First-principles data

Q: What does hybrid DFT (HSE06) give for Bi2 S1 Se1 (space group R3m, no. 160)?
A: The E_form is -0.08 eV per atom.

Task: estimate the DFT (r2SCAN) result for TaW3Ni2 (space group Fmm2).
Answer: E_form 0.01 eV per atom

Task: estimate the DFT (LDA) result for La2 Mg1 Na1 (space group Pmm2, no. 25).
Answer: E_form 0.10 eV per atom

Q: What does DFT (r2SCAN) give for Cd1 S1 Se1 Zn1 (space group P-4m2, no. 115)?
A: The E_form is -0.83 eV per atom.

Task: estimate the DFT (r2SCAN) result for SrNiGe2 (space group R-3m).
Answer: E_form -0.54 eV per atom

Q: What does DFT (PBEsol) give for SrYAgS3 (space group Cmcm)?
A: The E_form is -1.68 eV per atom.

Task: estimate the DFT (r2SCAN) result for As2 Ga5 N6 Sb3 (space group P3m1, no. 156).
Answer: E_form 0.05 eV per atom

Task: estimate the PET-OMAD-S (machine-learned potential) result for Cu2 Rh1 Ti1 (space group I4/mmm, no. 139).
Answer: E_form -0.41 eV per atom

Task: estimate the DFT (LDA) result for CsCaCO3F (space group P-6m2) (remark: doubtful: it includes the strain energy of another functional's geometry).
Answer: E_form -2.68 eV per atom

Task: estimate the GAM result for Ba2 Bi4 Mg2 Sr1 (space group C2/m, no. 12) (remark: doubtful: it relaxed to a cell whose proportions differ from the given one's by over 8%).
Answer: E_form -0.38 eV per atom

Q: What does rev-vdW-DF2 give for Cs1 H1 Se1 (space group Pm, no. 6)?
A: The E_form is -0.76 eV per atom.
Experiment gives Cs1 H1 Se1 (Pm-3m) a formation enthalpy of -36.7 kcal/mol (298 K).

Task: estimate the DFT (PBEsol) result for Gd1 O1 Si1 (space group C2/m, no. 12).
Answer: E_form -2.21 eV per atom

Q: What does DFT (PBEsol) give for PbHg3Te4 (space group P-43m)?
A: The E_form is -0.09 eV per atom.

Q: What does RPA@r²SCAN give for F6 Ga1 In1 (space group R-3, no. 148)?
A: The E_form is -2.76 eV per atom.

Task: estimate the GAM result for Pt1 S2 Se4 Zr2 (space group P3m1, no. 156) (remark: doubtful: it includes the strain energy of another functional's geometry).
Answer: E_form -0.65 eV per atom

Q: What does r²SCAN+D3(BJ) give for Cd2 Cs2 O1 Se2 (space group C2/m, no. 12)?
A: The E_form is -1.21 eV per atom.

Task: estimate the mBEEF result for Ba1 Si3 Zn4 (space group P4/mmm, no. 123) (remark: doubtful: it includes the strain energy of another functional's geometry).
Answer: E_form -0.11 eV per atom

Q: What does hybrid DFT (HSE06) give for C2 O6 Rb1 Sc1 (space group R-3, no. 148)?
A: The E_form is -2.22 eV per atom.

Q: What does hybrid DFT (HSE06) give for Br6 Ga1 Lu1 Rb2 (space group R-3, no. 148)?
A: The E_form is -1.77 eV per atom.

Task: estimate the DFT (LDA) result for Mo4 S7 Te1 (space group R3m, no. 160).
Answer: E_form -0.80 eV per atom

Task: estimate the MS1 result for HfTaW (space group Imma).
Answer: E_form -0.08 eV per atom

Task: estimate the vdW-DF3-opt2 result for Br1 H3 K4 (space group Pmmm, no. 47).
Answer: E_form -0.67 eV per atom

Q: What does MS0 give for Ga1 Pt1 V1 (space group P63/mmc, no. 194) (remark: not the ground state; doubtful)?
A: The E_form is -0.59 eV per atom.

Task: estimate the SevenNet-l3i5 (machine-learned potential) result for Ir5 Rh1 (space group P4/mmm, no. 123).
Answer: E_form -0.01 eV per atom